Simulation summary

crystal, case, functional, remark, result
*CF4 → *CF3 + *F over Rh(111), -, harmonic transition-state theory on optB88-vdW//rev-vdW-DF2, the same calculation in rev-vdW-DF2 missed its lab check on barriers, "log10(kf/s⁻¹) at 200 °C -6.6; log10(kf/s⁻¹) at 300 °C -3.1; log10(kf/s⁻¹) at 400 °C -0.6; 300 °C reverse rate constant per site at unit coverages, log10(k/s⁻¹) -5.1; log₁₀ of the surface reaction probability per collision from the gas phase at 300 °C -15.9"
surface reaction CHCHCHCC* + O* ⟶ CCHCHCC* + OH* on the Ru(10-11) slab, -, harmonic transition-state theory on rev-vdW-DF2, this method missed its lab check on barriers, "log10 of the forward rate constant in s⁻¹ at 200 °C, per site at unit coverages 1.6; log10 of the forward rate constant in s⁻¹ at 300 °C, per site at unit coverages 3.6; log10 of the forward rate constant in s⁻¹ at 400 °C, per site at unit coverages 5.0; 300 °C reverse rate constant per site at unit coverages, log10(k/s⁻¹) 5.3"
reaction CO2* → CO* + O* on Mo(110) precovered with 10.7 CO per nm², 1.12 nm² cell, harmonic transition-state theory on r²SCAN+rVV10//rev-vdW-DF2, the same calculation in rev-vdW-DF2 missed its lab check on clean surfaces' barriers; the saddle is mainly another motion than the bond's breaking, "log10(kf/s⁻¹) at 200 °C 11.1; log10(kf/s⁻¹) at 300 °C 10.9; log10(kf/s⁻¹) at 400 °C 10.8; 300 °C reverse rate constant per site at unit coverages, log10(k/s⁻¹) 1.2"